Calculated properties

| compound | space group | case | functional | remark | result |
|---|---|---|---|---|---|
| bare Mo(110) | - | tricarbonyl(cycloheptatriene)molybdenum adsorbed on a full inhibitor layer of 3-hexyne (bound by hexyne → C6H9* + ½ H2; 3.3 per nm²), 1.54 nm² cell, gas at 10 Pa | transition-state theory on r2SCAN+rVV10 | not checked against measurements; with estimated vibrations | lg θeq for molecular adsorption at 250 °C, with no reactions considered -8.2 |
| B-tantalum(V) oxide | - | As atom occupying a Ta lattice site | r2SCAN with HSE06 band edges | - | maximum stable charge state, q_max 2 e; minimum stable charge q_min -2 e |
| gaseous norbornadiene⁺ | - | doublet, cation of: bicyclo[2.2.1]hepta-2,5-diene | ωB97X-D3(BJ) | - | shortest C–C bond length 1.379 Å; C-C bond length (max.) 1.546 Å; length of the shortest C-H bond 1.093 Å; r_max(C–H) 1.100 Å |
| 3C-carborundum | - | Cu atom occupying a C lattice site, net charge +3, off-centre Cu in the optimised geometry, akin to an interstitial with an adjacent vacancy, scattering by mobile carriers omitted | PBEsol (partly with r2SCAN force constants) + T-matrix and Boltzmann transport | the same calculation in r2SCAN missed its lab check on dopants that give free carriers; the defect's scattering is probably a little low; may not be converged in the phonon mesh; rough, as it's largely extrapolated to long waves; from a small supercell, whose images affect the defect strongly | κL at 300 K with 1 × 10²¹ defects/cm³ 57.8 W m⁻¹ K⁻¹ |
| SiO2 on Si0.75Ge0.25(001) strained to Si | - | Si dangling bond (backed by two Si and one Ge, a model of the Pb1 centre) near the interface, 1.0 Å into the Si0.75Ge0.25 from interface 1, total charge +1, reaction: Si-H + H in a bond of the channel → bare Si + H2 | r2SCAN + harmonic transition-state theory | one path at one site in one model; an end point may not be fully relaxed; the reactants have a lower arrangement; only H's modes are counted; no tunnelling; the same calculation in HSE06 missed its lab check | kf,H/kf,D at 125 °C 2.0; kf,H/kf,D at 400 °C 1.7 |
| copper dialuminide | I4/mcm | freestanding [100]-oriented nanowire, 0.6 nm in diameter,, 12 atoms per unit cell, composition Al8Cu4 | RPBE on rescaled r2SCAN geometries | partly reconstructed from the ideal cut | electronic density of states at the Fermi energy, N(EF) 0.503 states/(eV atom) |
| Ir2Al9 | P21/c | r2SCAN structure, axes a < b < c | PBEsol + Boltzmann transport with a constant mean free path | not checked against measurements | transverse Lorentz-force magnetoresistance Δρ/ρ (mean over three axes, B × MFP = 100 T nm) 2.8 %; transverse Lorentz-force magnetoresistance Δρ/ρ (mean over three axes, B × MFP = 1000 T nm) 59 %; longitudinal orbital magnetoresistance Δρ/ρ at Bℓ = 100 T nm, averaged over three axes 1.5 %; longitudinal orbital magnetoresistance Δρ/ρ at Bℓ = 1000 T nm, averaged over three axes 27 % |
| wz-GaN with a cation-site B concentration of 4.17% | - | +3% biaxially strained (0001) film, disorder represented by a single Ga46B2N48 SQS, concerted polarization flip through the flat-layered hexagonal structure | r²SCAN | - | spontaneous polarization Ps (half the switched charge along c) 125.5 μC/cm2 |
| 4H hexagonal CdHfO3 | - | stress-free, space group P1 | HSE06 on r2SCAN+rVV10 geometries | not checked against measurements; the 4H hexagonal cell's phonons weren't tested | calculated E_gap 3.83 eV |
| isolated system of one neutral boron atom and one neutral rhenium atom | - | lowest electronic state found, relative to the separated-atom limit | scalar-relativistic ωB97M-V | not checked against measurements | interatomic potential at 0.5 Å 583.3 eV; interatomic potential at 0.6 Å 326.6 eV |
| hydroxylated α-Al2O3(0001), with 15.3 bridging OH per nm² | - | C atom (in C3H9HfO3; bonded to 3 H and O; one of 3 alike) of the adsorbed product of the step O-H* + Hf(OMe)4 → O-Hf(OMe)3* + MeOH, coverage 0.73 per nm² | r2SCAN ΔSCF on r2SCAN+rVV10 geometries | its lab check passed, but had no case like this; the product may have lower forms | C 1s XPS peak position on a binding-energy scale zeroed at the adsorbate-free surface's vacuum level and calibrated with one measured line 290.39 eV |
| titanium mononitride | Fm-3m | open step (edge ∥ [11-2]) on the (111) surface (N termination), most stable PBEsol step-edge termination at mid-range chemical potentials (least coordinated atom: N, CN 3), N-deficient by 1 per step repeat unit referenced to crystal plus terraces, without reconstruction, 1 layer high, derived from the (153) vicinal face with 4.5 Å terraces, atom considered: N with CN 3 at cutoff radius 2.53 Å | PBEsol | - | z − z_bulk (z along the outward normal of the vicinal surface) -0.13 Å; average bond length change relative to bulk -7.9 % |
| isolated system of one neutral helium atom and one neutral rubidium atom | - | most stable electronic state found, plus sign indicates excess positive charge on the Rb side | scalar-relativistic r2SCAN | - | electric dipole moment μ(r = 0.07 Å) 0.93 D; electric dipole moment μ(r = 0.1 Å) 0.87 D; electric dipole moment μ(r = 0.125 Å) 0.71 D; electric dipole moment μ(r = 0.15 Å) 0.57 D; electric dipole moment μ(r = 0.2 Å) 0.56 D; electric dipole moment μ(r = 0.25 Å) 0.71 D |
| the L12 Al3Sc(111) / 6 atomic planes of rock-salt TiN(001) / L12 Al3Sc(111) junction | - | listed from the bottom up, matched at 3:10:3 surface cells, strained by up to 2.3%, close-packed rows parallel, the two leads aligned | r²SCAN | this method missed its lab check; an idealized interface | work of adhesion, TiN and upper Al3Sc 1.25 J/m2 |
| 5-layer stack of BN in Ab Bc Ca Bc Ca stacking | - | anion positions in capital letters, lowest atomic plane first | LDA | not checked against measurements; the LDA lacks long-range dispersion | binding energy per interface between layers 10.29 meV/Å^2 |
| gaseous GaHI⁺ | - | cation of: hydridoiodogallium | ωB97M-V//ωB97X-D3(BJ) | - | ground state multiplicity M 1 |
| reaction SiFBrI2(g) → SiBrI2(g) + F(g) | - | - | CCSD(T)//ωB97X-D3(BJ) | not checked against measurements | BDE at 0 K 6.26 eV |
| B at the Σ3 (111)[1-10] symmetric tilt grain boundary (coherent twin) in fcc Ir | - | 1.3 solute atoms per nm² | r²SCAN | this method missed its lab check; the solute's site lies off the boundary plane | energy change on moving the solute from its most stable bulk Ir site to the most stable segregation site (negative if bound) 0.02 eV |
| splitting of adsorbed Al(N(CH3)2)3Br into surface-bound Al(N(CH3)2)3 and one bromine adatom on the aluminum-terminated (110) face of Al3Ta | - | - | rev-vdW-DF2 | - | length of the breaking Al-Br bond in the transition state 3.03 Å; imaginary frequency of the transition state (magnitude, rigid slab) 54 1/cm; net Bader charge of the adsorbate at the transition state -1.22 e; zero-point energy contribution to the forward activation barrier -0.04 eV |
| single W atom adsorbed on a suspended 2H-MoSe2 monolayer | - | - | r2SCAN+rVV10 | the same atoms are lower as another defect; not checked against measurements | zero-charge defect formation energy, bcc tungsten metal reservoir 5.90 eV |
| surface V_Si on TiSi(001) (FeB prototype, Si/Ti termination) | - | unreconstructed surface, lowest-energy termination | r²SCAN | not checked against measurements; may include the magnetism of the slab's underside; uses lower magnetic states in which it wasn't relaxed; this ideal face wouldn't be stable in equilibrium | Vineyard hopping prefactor ν, [010] direction 240 THz; imaginary frequency of the transition state for diffusion along [010] (absolute value) 2.5 THz |
| isolated neutral Al–Al diatomic system | - | lowest-energy spin-unrestricted solution found | scalar-relativistic CCSD(T) | unlike r2SCAN's | 2M_S at R = 0.15 Å 0.00; 2M_S at R = 0.7 Å 0.00 |
| amorphous In-Ga-Zn-O (In:Ga:Zn = 10:1:1) | - | O atom (neighbours Zn at 2.04 Å (which has 5 O), In at 2.08 Å (5 O), In at 2.09 Å (6 O)), defect-free melt-quenched model 3, after rearrangement to a lower-energy configuration, 1 eV broadening, energies calibrated against the measured peak of ZnO | LAK with a full core hole on r2SCAN geometries | not checked against measurements; a learned potential made the glass | O K-edge XAS peak cross-section (1st of 3 peaks) 0.62 Mb; oxygen K-edge photoabsorption cross section at peak 2 of 3 0.64 Mb; O K-edge XANES peak cross-section (peak 3 of 3) 0.77 Mb |
| α-quartz silicon dioxide | - | complex formed by an As atom occupying a Si lattice site and a S atom occupying an O lattice site, charge -1, atom: As with 3 O at 1.82 to 1.99 Å and 1 S at 2.28 Å, part of the defect | r2SCAN ΔSCF | such values missed their lab check | As 3d XPS chemical shift vs. As on the Si site (q = +1) -5.18 eV; initial-state term of ΔEB(As 3d) (reference: As on the Si site, defect charge +1) -5.21 eV; core-hole screening contribution to the As 3d binding-energy shift with respect to substitutional As_Si with charge +1 0.03 eV |
| 2H-WSe2 (P63/mmc) containing 2.0×10²¹ cm⁻³ substitutional P_Se defects (6.25% of Se sites) | - | layered bulk, periodic dopants (q = 0), undoped r2SCAN+rVV10 cell, w/o SOC | r2SCAN on r2SCAN+rVV10 geometries | not checked against measurements | free holes per dopant 1 |
| amorphous In-Ga-Zn oxide (In:Ga:Zn = 2:1:1) | - | Ga atom (bonded to 4 O at 1.82 to 1.92 Å), defect-free, quenched sample 2 | r2SCAN with semicore states | such values missed their lab check; a learned potential made the glass; the sign means little, as η is near 1 | ⁷¹Ga quadrupole coupling C_Q (eQV_zz/h) 21.4 MHz |
| rutile SnO2 | P42/mnm | Si on O's site | r²SCAN | - | silicon Bader net charge at a total defect charge of +6 3.30 e; silicon Bader net charge at a total defect charge of +4 3.29 e |
| B migration at Rh(111) (toward the bulk) | - | B areal density 1.8 nm⁻², from the energetically preferred site in the top 2.15 Å to that 2.15–4.3 Å below the surface | BEEF-vdW + harmonic transition-state theory on rescaled rev-vdW-DF2 geometries and vibrations | not checked against measurements | base-10 logarithm of the rate constant in s⁻¹ at 200 °C -16.3; base-10 logarithm of the rate constant in s⁻¹ at 300 °C -11.2; base-10 logarithm of the rate constant in s⁻¹ at 400 °C -7.6 |
| elemental silicon-I | - | complex formed by B at a substitutional site and Te at a substitutional site, energetically preferred configuration in each charge state | DD-r2SCAN | - | P_min (q = 0), lowest principal value of the elastic dipole tensor Pij (P > 0 for expansion) -3.5 eV; intermediate eigenvalue of the elastic dipole tensor in charge state 0 (positive for lattice expansion) -3.5 eV; largest principal value of the elastic dipole tensor in charge state 0 (positive for lattice expansion) -1.4 eV |
| CH3NH2 adsorbate on the Co/Si-terminated CoSi2(110) facet | - | - | rev-vdW-DF2 | - | change in zero-point energy upon adsorption 0.09 eV; adsorbate net charge from Bader charge analysis 0.12 e; work function change upon adsorption at one adsorbate per 1.21 nm² -0.81 eV; wavenumber of the stiffest harmonic adsorbate mode 3395 1/cm |
| WC | P-6m2 | randomly placed W vacancies, 2.9 per 100 lattice sites, or 6% of the W sites | PBEsol | - | typical spacing from one tungsten atom to the closest other tungsten atom 2.81 Å; typical separation of W from its nearest C neighbour 2.14 Å; typical spacing from one carbon atom to the closest other carbon atom 2.76 Å |
| gas-phase protonolysis TS for MoOF4 + CH3OH → MoO(CH3O)F3 + HF | - | reaction path with 2S+1 = 1 | ωB97X-D3(BJ) | - | magnitude of the imaginary wavenumber 728 1/cm; Hirshfeld fragment charge (first reactant) -0.10 e |